First-principles data

amorphous In-Ga-Zn oxide (In:Ga:Zn = 4:1:1), O atom (bonded to 2 In and 1 Ga; 2.72 Å from the defect) at interstitial H (charge -1; as a hydroxyl; nearest metals In at 2.4 Å, In at 2.4 Å, In at 2.5 Å, In at 2.9 Å and Ga at 3.0 Å) by r²SCAN (remark: such values missed their lab check; a learned potential made the glass; metals trap two of the electrons, and in HSE06 such forms are almost never as stable as charge +1; includes a lasting rearrangement of the glass) -> ¹⁷O quadrupolar coupling constant C_Q 5.28 MHz, asymmetry parameter η of the electric field gradient tensor 0.29
calcium-doped ZrO2, antipolar orthorhombic phase (Pbca), 6.25% of cation sites doped, 3.12% of oxygen sites vacant as compensation, relaxed lattice parameters and positions (zero stress), one Zr30Ca2O62 SQS, no configurational averaging by r2SCAN+rVV10 -> mean Bader charge on Ca atoms 1.59 e, mean Bader charge on Zr atoms 2.68 e, mean Bader charge on O atoms -1.35 e